Simulation summary

ZnTe (P6422), +2.25% uniaxial strain along [0001]; r2SCAN; energy relative to the unstrained cell 2.997 meV/atom; uniaxial stress, positive in tension 1.669 GPa
tungsten trioxide (P-421m, no. 113), +1.5% biaxial strain in (001), no Poisson relaxation; PBEsol; energy relative to the unstrained cell 6.913 meV/atom; mean in-plane stress, positive in tension 4.980 GPa
Cd2HgS2Te (Imm2), -1.5% biaxial strain in the (010) plane; PBEsol; energy relative to the unstrained cell 3.099 meV/atom; mean in-plane stress, positive in tension -1.188 GPa
LaBiO2Se (P21/m, no. 11), uniaxially strained by +1.5% along [001]; MACE-MPA-0 (machine-learned potential); energy relative to the unstrained cell 1.375 meV/atom; uniaxial stress, positive in tension 1.365 GPa
ordered Mg0.4Cd0.6S (Imm2, no. 44), biaxial ε∥ = +2%, (100) plane; r2SCAN+D3(BJ)-ATM; energy relative to the unstrained cell 5.648 meV/atom; mean in-plane stress, positive in tension 1.901 GPa
MgYIr2Ga2 (P-3m1, no. 164), +2% biaxial strain in (0001), no Poisson relaxation; MACE-MPA-0 (machine-learned potential); energy relative to the unstrained cell 12.68 meV/atom; mean in-plane stress, positive in tension 5.434 GPa
potassium azide (R-3m, no. 166), [1-100]–[11-20] shear strain: +6.75%; r2SCAN; energy relative to the unstrained cell 1.478 meV/atom; shear stress 0.347 GPa
B2 AuMg (Pm-3m, no. 221), biaxial ε∥ = +2.25%, (001) plane; MACE-MPA-0 (machine-learned potential); energy relative to the unstrained cell 3.543 meV/atom; mean in-plane stress, positive in tension 1.402 GPa
ordered MoS0.5Te1.5 (P-3m1, no. 164), biaxial ε∥ = -2%, (0001) plane; rVV10; energy relative to the unstrained cell 10.09 meV/atom; mean in-plane stress, positive in tension -3.415 GPa
lead chloride (P21/m, no. 11), biaxial ε∥ = +0.5%, (100) plane; LAK; energy relative to the unstrained cell 0.125 meV/atom; mean in-plane stress, positive in tension 0.163 GPa
wurtzite magnesium selenide, biaxial ε∥ = -4.5%, (10-10) plane; r2SCAN; energy relative to the unstrained cell 23.55 meV/atom; mean in-plane stress, positive in tension -3.149 GPa
LiZrRhSn (F-43m, no. 216), -2.25% biaxial strain in (001), no Poisson relaxation; LDA; energy relative to the unstrained cell 17.74 meV/atom; mean in-plane stress, positive in tension -8.279 GPa
TiGeSi2O8 (Immm, no. 71), biaxial ε∥ = -0.8%, (001) plane; r2SCAN+D3(BJ); energy relative to the unstrained cell 2.976 meV/atom; mean in-plane stress, positive in tension -6.924 GPa
ordered Sn0.0625Ge0.75Si0.1875 (P3m1, no. 156), biaxial ε∥ = -3%, (0001) plane; LDA; energy relative to the unstrained cell 22.47 meV/atom; mean in-plane stress, positive in tension -5.562 GPa
kesterite copper zinc germanium sulfide (I-4, no. 82), biaxial ε∥ = +2%, (100) plane; r2SCAN+rVV10; energy relative to the unstrained cell 4.493 meV/atom; mean in-plane stress, positive in tension 1.946 GPa
inverse perovskite Sr3SnO, uniaxially strained by -0.8% along [001]; AM05; energy relative to the unstrained cell 0.472 meV/atom; uniaxial stress, positive in tension -0.681 GPa
TeSe3O8 (Ama2, no. 40), uniaxially strained by -1% along [010]; SCAN+rVV10; energy relative to the unstrained cell 0.266 meV/atom; uniaxial stress, positive in tension -0.343 GPa
ordered GeS0.5Te0.5 (Cm, no. 8), +1.5% biaxial strain in (100), no Poisson relaxation; SevenNet-l3i5 (machine-learned potential) (remark: doubtful: it relaxed to a cell whose proportions differ from the given one's by over 8%); energy relative to the unstrained cell 2.839 meV/atom; mean in-plane stress, positive in tension 1.192 GPa
MgCdSnS3 (P3m1, no. 156), +1% biaxial strain in (11-20), no Poisson relaxation; r2SCAN+D3(BJ); energy relative to the unstrained cell 2.192 meV/atom; mean in-plane stress, positive in tension 1.672 GPa
CuAu-type In0.5Ga0.5As, uniaxially strained by +3% along [001]; PBEsol; energy relative to the unstrained cell 4.370 meV/atom; uniaxial stress, positive in tension 1.929 GPa
PNO (I212121), -1.6% uniaxial strain along [100]; r2SCAN; energy relative to the unstrained cell 1.044 meV/atom; uniaxial stress, positive in tension -1.665 GPa
wurtz-kesterite copper zinc silicon sulfide, biaxial ε∥ = -1.2%, (100) plane; r2SCAN+D3(BJ); energy relative to the unstrained cell 2.280 meV/atom; mean in-plane stress, positive in tension -1.740 GPa
NiAlGe (F-43m), +2.4% uniaxial strain along [110], other dimensions held; SevenNet-l3i5 (machine-learned potential); energy relative to the unstrained cell 4.225 meV/atom; uniaxial stress, positive in tension 3.717 GPa
Bi3SbSe2Te4 (R3m, no. 160), uniaxially strained by +0.75% along [1-100]; PET-OMat-S+D3(BJ) (machine-learned potential); energy relative to the unstrained cell 0.187 meV/atom; uniaxial stress, positive in tension 0.272 GPa